## amorphous HfO2 surface with an OH density of 6.7 nm⁻², HfCl4 adsorbed on a full inhibitor layer of ethanethiol (bound by EtSH + OH* → C2H5S* + H2O; 3.3 per nm²), less one molecule per cell,, 1.19 nm² cell
transition-state theory on ωB97M-V//r2SCAN+rVV10 results
remark: not checked against measurements; one patch of a glass that a learned potential made; with estimated vibrations
Arrhenius activation energy for molecular desorption (250 °C): 2.32 eV
decadic logarithm of the molecular desorption rate constant in s⁻¹ at 150 °C: -9.5
decadic logarithm of the molecular desorption rate constant in s⁻¹ at 250 °C: -4.2
decadic logarithm of the molecular desorption rate constant in s⁻¹ at 350 °C: -0.6

## amorphous Si3N4 surface with 4.3 NH2 nm⁻² and 4.3 NH nm⁻², HfCl4 adsorbed on a full inhibitor layer of 2,2,6,6-tetramethyl-3,5-heptanedione (enol) (bound by Hthd + NH2* → C11H19O2* + NH3; 1.7 per nm²), less one molecule per cell,, 1.16 nm² cell
transition-state theory on optB88-vdW//r2SCAN+rVV10 results
remark: not checked against measurements; one patch of a glass that a learned potential made; the reference layer relaxed to a lower form; the slab has a lower form; with estimated vibrations
Arrhenius activation energy for molecular desorption (250 °C): 1.98 eV
decadic logarithm of the molecular desorption rate constant in s⁻¹ at 150 °C: -5.6
decadic logarithm of the molecular desorption rate constant in s⁻¹ at 250 °C: -1.1
decadic logarithm of the molecular desorption rate constant in s⁻¹ at 350 °C: 2.0

## bare W(110), bis(ethylcyclopentadienyl)ruthenium adsorbed on a full inhibitor layer of aniline (bound by aniline → C6H6N* + ½ H2; 2.0 per nm²), less one molecule per cell,, 1.48 nm² cell
transition-state theory on optB88-vdW//r2SCAN+rVV10 results
remark: not checked against measurements; with estimated vibrations
Arrhenius activation energy for molecular desorption (250 °C): 3.12 eV
decadic logarithm of the molecular desorption rate constant in s⁻¹ at 150 °C: -18.5
decadic logarithm of the molecular desorption rate constant in s⁻¹ at 250 °C: -11.4
decadic logarithm of the molecular desorption rate constant in s⁻¹ at 350 °C: -6.6

## clean (111) facet of Pt, bis(cyclopentadienyl)dimethylhafnium adsorbed, 1.07 nm² cell
transition-state theory on r2SCAN+rVV10 results
remark: a lower, reacted state exists; its electronic state is in doubt
Arrhenius activation energy for molecular desorption (250 °C): 2.06 eV
log10 of the desorption prefactor of the molecularly adsorbed species in s⁻¹ at 250 °C: 19.7
decadic logarithm of the molecular desorption rate constant in s⁻¹ at 150 °C: -4.8
decadic logarithm of the molecular desorption rate constant in s⁻¹ at 250 °C: -0.1
decadic logarithm of the molecular desorption rate constant in s⁻¹ at 350 °C: 3.0
decadic logarithm of the molecular desorption rate constant in s⁻¹ at 450 °C: 5.3

## amorphous WO3 with 4.1 OH per nm² (a model of tungsten's native oxide), bis(ethylcyclopentadienyl)ruthenium adsorbed on a full inhibitor layer of acetic acid (bound by AcOH + OH* → C2H3O2* + H2O; 3.4 per nm²), less one molecule per cell,, 1.46 nm² cell
transition-state theory on rev-vdW-DF2//r2SCAN+rVV10 results
remark: not checked against measurements; its electronic state is in doubt; one patch of a glass that a learned potential made; with estimated vibrations
Arrhenius activation energy for molecular desorption (250 °C): 0.77 eV
decadic logarithm of the molecular desorption rate constant in s⁻¹ at 150 °C: 9.1
decadic logarithm of the molecular desorption rate constant in s⁻¹ at 250 °C: 10.8
decadic logarithm of the molecular desorption rate constant in s⁻¹ at 350 °C: 12.0

## OH-covered Cu2O(100) (5.6 bridging OH per nm²), a model for native Cu oxide, butylphosphonic acid adsorbed, 1.43 nm² cell
transition-state theory on r2SCAN+rVV10 results
remark: not checked against measurements
Arrhenius activation energy for molecular desorption (250 °C): 1.60 eV
log10 of the desorption prefactor of the molecularly adsorbed species in s⁻¹ at 250 °C: 20.7
decadic logarithm of the molecular desorption rate constant in s⁻¹ at 150 °C: 1.7
decadic logarithm of the molecular desorption rate constant in s⁻¹ at 250 °C: 5.3
decadic logarithm of the molecular desorption rate constant in s⁻¹ at 350 °C: 7.8
decadic logarithm of the molecular desorption rate constant in s⁻¹ at 450 °C: 9.5

## amorphous Ta2O5 with 4.7 OH per nm², MoO2Cl2 adsorbed on a full inhibitor layer of butanethiol (bound by BuSH + OH* → C4H9S* + H2O; 3.1 per nm²), 1.27 nm² cell
transition-state theory on ωB97M-V//r2SCAN+rVV10 results
remark: not checked against measurements; one patch of a glass that a learned potential made; the slab has a lower form; with estimated vibrations
Arrhenius activation energy for molecular desorption (400 °C): 1.00 eV
decadic logarithm of the molecular desorption rate constant in s⁻¹ at 250 °C: 9.2
decadic logarithm of the molecular desorption rate constant in s⁻¹ at 400 °C: 11.4
decadic logarithm of the molecular desorption rate constant in s⁻¹ at 550 °C: 12.7

## clean (0001) facet of Ru, tetrakis(dimethylamido)hafnium adsorbed on a full inhibitor layer of hexafluoroacetylacetone (enol) (bound by Hhfac → C5HO2F6* + ½ H2; 2.5 per nm²), 1.57 nm² cell
transition-state theory on optB88-vdW//r2SCAN+rVV10 results
remark: not checked against measurements; with estimated vibrations
Arrhenius activation energy for molecular desorption (250 °C): 0.98 eV
decadic logarithm of the molecular desorption rate constant in s⁻¹ at 150 °C: 7.5
decadic logarithm of the molecular desorption rate constant in s⁻¹ at 250 °C: 9.7
decadic logarithm of the molecular desorption rate constant in s⁻¹ at 350 °C: 11.2

## clean (111) facet of Cu, (tert-butyl)(dimethylamino)dimethylsilane adsorbed, 0.88 nm² cell
transition-state theory on rev-vdW-DF2//r2SCAN+rVV10 results
remark: this method missed its lab check on desorption
Arrhenius activation energy for molecular desorption (250 °C): 0.63 eV
decadic logarithm of the molecular desorption rate constant in s⁻¹ at 150 °C: 9.8
decadic logarithm of the molecular desorption rate constant in s⁻¹ at 250 °C: 11.3
decadic logarithm of the molecular desorption rate constant in s⁻¹ at 350 °C: 12.2
decadic logarithm of the molecular desorption rate constant in s⁻¹ at 450 °C: 12.9

## amorphous Al2O3 surface with an OH density of 7.2 nm⁻², GeCl4 adsorbed, 1.11 nm² cell
transition-state theory on ωB97M-V//r2SCAN+rVV10 results
remark: not checked against measurements; includes a surface proton's move; one patch of a glass that a learned potential made; the slab has a lower form
Arrhenius activation energy for molecular desorption (250 °C): 0.81 eV
decadic logarithm of the molecular desorption rate constant in s⁻¹ at 150 °C: 7.4
decadic logarithm of the molecular desorption rate constant in s⁻¹ at 250 °C: 9.3
decadic logarithm of the molecular desorption rate constant in s⁻¹ at 350 °C: 10.5
decadic logarithm of the molecular desorption rate constant in s⁻¹ at 450 °C: 11.4

## hydroxylated monoclinic ZrO2 (-111) surface with a bridging OH density of 4.5 nm⁻², MoO2Cl2 adsorbed on a full inhibitor layer of aniline (bound by aniline + OH* → C6H6N* + H2O; 2.3 per nm²), 1.33 nm² cell
transition-state theory on r2SCAN+rVV10 results
remark: not checked against measurements; with estimated vibrations
Arrhenius activation energy for molecular desorption (400 °C): 2.14 eV
log10 of the desorption prefactor of the molecularly adsorbed species in s⁻¹ at 400 °C: 18.7
decadic logarithm of the molecular desorption rate constant in s⁻¹ at 250 °C: -1.9
decadic logarithm of the molecular desorption rate constant in s⁻¹ at 400 °C: 2.7
decadic logarithm of the molecular desorption rate constant in s⁻¹ at 550 °C: 5.6

## methyl-terminated amorphous SiO2 with residual OH (2.8 Si-CH3 and 1.4 OH per nm²), a model of SiOCH, bis(cyclopentadienyl)cobalt adsorbed, 1.45 nm² cell
transition-state theory on optB88-vdW//r2SCAN+rVV10 results
remark: not checked against measurements; one patch of a glass that a learned potential made; the slab may have a lower form
Arrhenius activation energy for molecular desorption (250 °C): 0.70 eV
decadic logarithm of the molecular desorption rate constant in s⁻¹ at 150 °C: 8.7
decadic logarithm of the molecular desorption rate constant in s⁻¹ at 250 °C: 10.3
decadic logarithm of the molecular desorption rate constant in s⁻¹ at 350 °C: 11.4
decadic logarithm of the molecular desorption rate constant in s⁻¹ at 450 °C: 12.1